Calculated properties

Si, substitutional Au, charge 0, spin 1/2, about C1 symmetry, nucleus: Si with 3 Si at 2.33 to 2.36 Å and 1 Au at 2.44 Å, with the most spin by PBEsol on HSE06 geometries (remark: not the lowest state that a search found; the ground state is unsure; the isotropic part lacks core polarization) => isotropic part of the ²⁹Si hyperfine tensor -68.6 MHz, ²⁹Si anisotropic HFCC A_aniso (A∥ = A_iso + 2A_aniso) -19.5 MHz